First-principles data

anti-La2O3-type Mg3Sb2, under biaxial strain of -0.5% in the (11-20) plane / MS2 / calculated direct gap Eg,dir 1.376 eV
In5AlAs4N2 (Pmm2) / LAK / near-Fermi-level density of states (DOS, window half-width ≈ 0.4 eV) 0.036 states/eV per atom